aqueous equilibrium [WO4]²⁻ + H3PO4 + H2O ⇌ [WO2(HPO4)(OH)2(H2O)]²⁻, ligand, in any protonation state: phosphate / r²SCAN-D4/SMD//B3LYP-D4 with no outer waters (remark: not checked against measurements, and ωB97M-V/SMD's mean absolute error on binding constants is 8.1 log units) / log10 of the equilibrium constant at 25 °C: 10.0
aqueous equilibrium [GeCl(OH)3] + Cl⁻ + H⁺ ⇌ [GeCl2(OH)2(H2O)] / DLPNO-CCSD(T)/CBS//B3LYP-D4 plus ωB97M-V/SMD solvation with no outer waters and a literature proton hydration energy (remark: not checked against measurements, and ωB97M-V/SMD's mean absolute error on binding constants is 8.1 log units) / log10 of the equilibrium constant at 25 °C: -0.2
solution-phase exchange [TaF2(OH)4]⁻ + HF ⇄ [TaOF3(OH)(H2O)]⁻ + H2O (solvent: water) / ωB97M-V/SMD//B3LYP-D4 with 12 explicit outer waters (remark: not checked against measurements, and ωB97M-V/SMD's mean absolute error on binding constants is 1.8 log units) / log10 of the equilibrium constant at 25 °C: 8.9 / standard Gibbs energy of reaction at 25 °C: -50.5 kJ/mol
the aqueous equilibrium [CrO3(OH)]⁻ + Cl⁻ + H⁺ ⇌ [CrO3Cl]⁻ + H2O / LC-ωPBE-D3(BJ)/SMD//B3LYP-D4 with no outer waters and a literature proton hydration energy (remark: not checked against measurements, and ωB97M-V/SMD's mean absolute error on binding constants is 8.1 log units) / log10 of the equilibrium constant at 25 °C: 10.1
complexation of aqueous [Si(OH)4] by C4H6O6 to form [Si(C4H5O6)(OH)3] with loss of H2O, ligand, in any protonation state: L-tartrate / r²SCAN-D4/SMD//B3LYP-D4 with no outer waters (remark: not checked against measurements, and ωB97M-V/SMD's mean absolute error on binding constants is 8.1 log units) / log10 of the equilibrium constant at 25 °C: -2.2
the aqueous equilibrium [NbO(OH)3(H2O)2] + C5H8O2 ⇌ [NbO(C5H7O2)(OH)2(H2O)] + 2 H2O, ligand, in any protonation state: acetylacetonate / PBE0-D3(BJ)/SMD//B3LYP-D4 with no outer waters (remark: not checked against measurements, and ωB97M-V/SMD's mean absolute error on binding constants is 8.1 log units) / log10 of the equilibrium constant at 25 °C: 8.4
ligand exchange [TaO(OH)3(H2O)2] + HSO4⁻ + H⁺ → [Ta(SO4)(OH)3(H2O)2] + H2O in water, ligand, in any protonation state: sulfate / ωB97M-V/SMD//B3LYP-D4 with 12 explicit outer waters (remark: not checked against measurements, and ωB97M-V/SMD's mean absolute error on binding constants is 1.8 log units) / log10 of the equilibrium constant at 25 °C: 3.9 / standard Gibbs energy of reaction at 25 °C: -22.4 kJ/mol
aqueous-phase conversion of [Ge(OH)6]²⁻ to [Ge(HPO4)(OH)4]²⁻ with uptake of one H3PO4 and release of 2 H2O, ligand, in any protonation state: phosphate / ωB97M-V/C-PCM//B3LYP-D4 with no outer waters (remark: not checked against measurements, and ωB97M-V/SMD's mean absolute error on binding constants is 8.1 log units) / log10 of the equilibrium constant at 25 °C: 27.6
complexation of aqueous [WO2(OH)2(H2O)2] by H3PO4 to form [WO2(H2PO4)(OH)(H2O)2] with loss of H2O, ligand, in any protonation state: phosphate / r²SCAN-D4/SMD//B3LYP-D4 with 12 explicit outer waters (remark: not checked against measurements, and ωB97M-V/SMD's mean absolute error on binding constants is 1.8 log units) / log10 of the equilibrium constant at 25 °C: -0.4
aqueous equilibrium [Hf(OH)2(H2O)6]²⁺ + HSO4⁻ + H⁺ ⇌ [Hf(SO4)(H2O)7]²⁺ + H2O, ligand, in any protonation state: sulfate / ωB97M-V/SMD//B3LYP-D4 with no outer waters and a literature proton hydration energy (remark: not checked against measurements, and ωB97M-V/SMD's mean absolute error on binding constants is 8.1 log units) / log10 of the equilibrium constant at 25 °C: 2.9 / standard Gibbs energy of reaction at 25 °C: -16.7 kJ/mol
the aqueous equilibrium [SiO2(OH)2]²⁻ + C2H4O3 ⇌ [SiO(C2H2O3)(OH)2]²⁻ + H2O, ligand, in any protonation state: glycolate / ωB97M-V/SMD//B3LYP-D4 with 12 explicit outer waters plus a DLPNO-CCSD(T) correction found without them (remark: not checked against measurements, and ωB97M-V/SMD's mean absolute error on binding constants is 1.8 log units) / log10 of the equilibrium constant at 25 °C: 7.2
[MoOF4(HF)](aq) + HF ⇌ [MoF6(H2O)](aq) / PBE0-D3(BJ)/SMD//B3LYP-D4 with no outer waters (remark: not checked against measurements, and ωB97M-V/SMD's mean absolute error on binding constants is 8.1 log units) / log10 of the equilibrium constant at 25 °C: -17.2
[BF(OH)2](aq) + HF ⇌ [BF2(OH)(H2O)](aq) / DLPNO-CCSD(T)/CBS//B3LYP-D4 plus ωB97M-V/SMD solvation with no outer waters (remark: not checked against measurements, and ωB97M-V/SMD's mean absolute error on binding constants is 8.1 log units) / log10 of the equilibrium constant at 25 °C: 1.5
ligand exchange between [GeF2(OH)4]²⁻ and HF in water (yielding [GeF3(OH)3]²⁻ + H2O) / ωB97M-V/SMD//B3LYP-D4 with 12 explicit outer waters plus a DLPNO-CCSD(T) correction found without them (remark: not checked against measurements, and ωB97M-V/SMD's mean absolute error on binding constants is 1.8 log units) / log10 of the equilibrium constant at 25 °C: 6.6
complexation of aqueous [CrOF4(H2O)] by HF to form [CrF5(OH)] with loss of H2O / DLPNO-CCSD(T)/CBS//B3LYP-D4 plus ωB97M-V/SMD solvation with no outer waters (remark: not checked against measurements, and ωB97M-V/SMD's mean absolute error on binding constants is 8.1 log units; a large T1 diagnostic) / log10 of the equilibrium constant at 25 °C: -47.2
complexation of aqueous [HfF(OH)3(H2O)2] by HF to form [HfF2(OH)2(H2O)2] with loss of H2O / ωB97M-V/SMD//B3LYP-D4 with no outer waters (remark: not checked against measurements, and ωB97M-V/SMD's mean absolute error on binding constants is 8.1 log units) / log10 of the equilibrium constant at 25 °C: 11.2 / standard Gibbs energy of reaction at 25 °C: -64.0 kJ/mol
complexation of aqueous [Ti(C2H3O2)(OH)3(H2O)] by C2H4O2 to form [TiO(C2H3O2)2(H2O)2] with loss of H2O, ligand, in any protonation state: acetate / r²SCAN-D4/SMD//B3LYP-D4 with no outer waters (remark: not checked against measurements, and ωB97M-V/SMD's mean absolute error on binding constants is 8.1 log units) / log10 of the equilibrium constant at 25 °C: 1.0
conversion of [Zr(OH)2(H2O)6]²⁺ to [Zr(NH2O)(OH)(H2O)5]²⁺ in water with uptake of one NH2OH and loss of 2 H2O, ligand, in any protonation state: hydroxylamine / ωB97M-V/SMD//B3LYP-D4 with 12 explicit outer waters plus a DLPNO-CCSD(T) correction found without them (remark: not checked against measurements, and ωB97M-V/SMD's mean absolute error on binding constants is 1.8 log units) / log10 of the equilibrium constant at 25 °C: 7.1
the aqueous equilibrium [TaO(OH)3(H2O)2] + H3P2O7⁻ + H⁺ ⇌ [Ta(H2P2O7)(OH)3(H2O)] + 2 H2O, ligand, in any protonation state: pyrophosphate / PBE0-D3(BJ)/SMD//B3LYP-D4 with 12 explicit outer waters (remark: not checked against measurements, and ωB97M-V/SMD's mean absolute error on binding constants is 1.8 log units; a species often fell apart among outer waters) / log10 of the equilibrium constant at 25 °C: 5.6
ligand exchange [Hf(OH)4(H2O)2] + NCS⁻ + H⁺ → [Hf(NCS)(OH)3(H2O)2] + H2O in water, ligand, in any protonation state: thiocyanate / r²SCAN-D4/SMD//B3LYP-D4 with 12 explicit outer waters (remark: not checked against measurements, and ωB97M-V/SMD's mean absolute error on binding constants is 1.8 log units) / log10 of the equilibrium constant at 25 °C: 5.7
aqueous equilibrium [Hf(OH)4(H2O)2] + NO3⁻ + H⁺ ⇌ [Hf(NO3)(OH)3(H2O)3], ligand, in any protonation state: nitrate / ωB97M-V/C-PCM//B3LYP-D4 with no outer waters and a literature proton hydration energy (remark: not checked against measurements, and ωB97M-V/SMD's mean absolute error on binding constants is 8.1 log units) / log10 of the equilibrium constant at 25 °C: -0.3
reaction of [MoCl(OH)3(H2O)2] with H⁺ and Cl⁻ in water to give [MoOCl2(H2O)3] and H2O / r²SCAN-D4/SMD//B3LYP-D4 with 12 explicit outer waters (remark: not checked against measurements, and ωB97M-V/SMD's mean absolute error on binding constants is 1.8 log units) / log10 of the equilibrium constant at 25 °C: -3.1
ligand exchange [Zr(OH)4(H2O)2] + HCO3⁻ + H⁺ → [Zr(CO3)(OH)2(H2O)3] + H2O in water, ligand, in any protonation state: carbonate / r²SCAN-D4/SMD//B3LYP-D4 with no outer waters and a literature proton hydration energy (remark: not checked against measurements, and ωB97M-V/SMD's mean absolute error on binding constants is 8.1 log units) / log10 of the equilibrium constant at 25 °C: 11.7
aqueous equilibrium [TiO(OH)4]²⁻ + Cl⁻ + H⁺ ⇌ [TiO2Cl(OH)]²⁻ + 2 H2O / ωB97M-V/SMD//B3LYP-D4 with 12 explicit outer waters (remark: not checked against measurements, and ωB97M-V/SMD's mean absolute error on binding constants is 1.8 log units) / log10 of the equilibrium constant at 25 °C: 0.2 / standard Gibbs energy of reaction at 25 °C: -0.9 kJ/mol